First-principles data

Formula  Case  Functional  Remark  Absolute IR intensity A per cell (E-field perpendicular to the surface) [km/mol]
bare silicon (001) surface with a 2×1 reconstruction  band of the Ge-H stretch of GeH bonded to three Si (one mode per cell) at the reacting site after the step SiH3CH3(g) → SiH2CH3* + H* (at neighbouring atoms of two dimers in one row (bare Ge and bare Ge)), in-plane cell area of 2.4 nm²  DFT-PBEsol  not checked against measurements; the product may have lower forms  17